{"formula": "TiTaCN", "sg": "R3m", "case": "(11-20) surface, 7.7 Å film", "xc": "r2SCAN meta-GGA", "work function [eV]": 3.53}
{"formula": "Sn2HgBi2", "sg": "P-1", "case": "(100) surface, 8.8 Å film", "xc": "r2SCAN meta-GGA", "work function [eV]": 4.33}
{"formula": "TiW₃", "sg": "Fm3̄m", "case": "(110) slab, 8.9 Å thick film", "xc": "r²SCAN+SOC", "work function [eV]": 4.79}
{"formula": "CaLaZnIn", "sg": "F4̄3m", "case": "(110) slab, 5.3 Å thick film", "xc": "r2SCAN meta-GGA", "work function [eV]": 3.01}
{"formula": "La₂NiAgZn", "sg": "P2₁/m", "case": "(001) slab, 20.7 Å thick film", "xc": "r²SCAN+rVV10", "work function [eV]": 3.02}
{"formula": "AuBiAs", "sg": "P2₁3", "case": "(001) slab, 13.1 Å thick film", "xc": "r2SCAN meta-GGA", "work function [eV]": 4.37}
{"formula": "CaAg₂GaS₄", "sg": "I4̄2m", "case": "(100) slab, 13.6 Å thick film", "xc": "HSE06 hybrid DFT", "work function [eV]": 6.69}
{"formula": "Sr₃Mg₂Al₄", "sg": "C2/m", "case": "(010) slab, 9.6 Å thick film", "xc": "DFT (PBEsol)", "work function [eV]": 3.27}
{"formula": "RuPt", "sg": "P4/mmm", "case": "(110) slab, 5.7 Å thick film", "xc": "vdW-DF-cx", "work function [eV]": 5.32}
{"formula": "Mg₅Y", "case": "(101)-oriented slab, film thickness ca. 13 Å, Miller indices {301} in the underlying tetragonal lattice, Cd substitution at the outermost Mg positions", "xc": "r2SCAN meta-GGA", "work function [eV]": 3.79}
{"formula": "MnCu₃Al₄", "sg": "P4/mmm", "case": "(110) slab, 6.2 Å thick film", "xc": "HSE06 hybrid DFT", "work function [eV]": 4.46}
{"formula": "AlAsO4", "sg": "Cmmm", "case": "(100) surface, 9.0 Å film", "xc": "DFT (PBEsol)", "work function [eV]": 7.58}
{"formula": "NbRuCo", "sg": "P6₃/mmc", "case": "(112̄0) slab, 8.4 Å thick film", "xc": "DFT (PBEsol)", "work function [eV]": 4.74}
{"formula": "MgPt₂In", "case": "(100)-oriented slab, film thickness ca. 8 Å, Miller indices {110} in the underlying tetragonal lattice, Sn substitution at the outermost In positions", "xc": "r2SCAN meta-GGA", "work function [eV]": 4.24}
{"formula": "Hf₃PtAl₃Ge₂", "sg": "P6̄2m", "case": "(101̄0) slab, 17.6 Å thick film", "xc": "SG4", "work function [eV]": 3.61}
{"formula": "TiTaMo₂", "sg": "Cmcm", "case": "(001) slab, 9.0 Å thick film", "xc": "HSE06 hybrid DFT", "work function [eV]": 4.72}
{"formula": "MgHfZrZn", "sg": "P4mm", "case": "(110) slab, 4.4 Å thick film", "xc": "BLYP", "work function [eV]": 2.64}
{"formula": "NbRuP", "sg": "Pnma", "case": "(010) slab, 3.7 Å thick film", "xc": "TM", "work function [eV]": 4.48}
{"formula": "WCo8", "sg": "I4/mmm", "case": "(001) surface, 3.5 Å film", "xc": "HSEsol", "remark": "doubtful", "work function [eV]": 4.36}
{"formula": "ScHfRuCo", "sg": "F4̄3m", "case": "(110) slab, 8.9 Å thick film", "xc": "r2SCAN meta-GGA", "work function [eV]": 4.23}
{"formula": "BaZn₂AlGe", "sg": "I4mm", "case": "(100) slab, 13.3 Å thick film", "xc": "HSE06 hybrid DFT", "work function [eV]": 3.25}
{"formula": "Cd2HgO3", "sg": "Imm2", "case": "(010) surface, 21.7 Å film", "xc": "DFT-LDA", "work function [eV]": 6.00}
{"formula": "Ru₂Co", "sg": "P3̄m1", "case": "(0001) slab, 18.9 Å thick film", "xc": "HISS", "remark": "doubtful", "work function [eV]": 4.49}
{"formula": "MgScRhPd", "case": "(110)-oriented slab, thickness ≈ 11 Å, Cd substituted for the outermost Mg", "xc": "r2SCAN meta-GGA", "work function [eV]": 4.08}